| crystal | system | method | remark | result |
|---|---|---|---|---|
| Si(111):H with one H on every atop site | gain peak (mostly the symmetric C-H stretch of CH3 bonded to Si) in the infrared difference spectrum (after less before, reacting groups only, field normal to the surface, 20 cm-1 line width) of the step Si-H* + SiMe3(NMe2) → Si-SiMe3* + HNMe2, cell covering 1.2 square nanometres | r2SCAN+rVV10 | not checked against measurements; this method's intensities are noisy on Si and Ge, and weak ones by twofold or more; the product may have lower forms | IR intensity gain per cell, expressed as a single line of equal peak height 14 km/mol |
| gas-phase dissociative electron attachment e⁻ + Rh(allyl)(CO)2 → Rh(allyl)(CO)⁻ + CO | - | r2SCAN-D4//ωB97X-D3(BJ) | not checked against measurements | thermochemical threshold Eth(0 K) 1.14 eV |
| amorphous SiO2 with 4.1 OH per nm² | reaction [C4H9O3P]H* + MoO2Cl2 → [C4H9O3P]MoO2Cl* + HCl at a full inhibitor layer of butylphosphonic acid (bound by BuPO3H2 + OH* → PC4H10O3* + H2O; 3.4 per nm²), 1.45 nm² cell, gas at 10 Pa | transition-state theory on optB88-vdW//r2SCAN+rVV10 | not checked against measurements; a chelated product may be lower; one patch of a glass that a learned potential made; the slab has a lower form; with estimated vibrations | log10(k_rev/s⁻¹) at 400 °C 12.1 |
| CHNH* → CNH* + H* on Ni(111) | - | RPBE//rev-vdW-DF2 | - | reaction barrier measured from the adsorbed reactant 0.63 eV |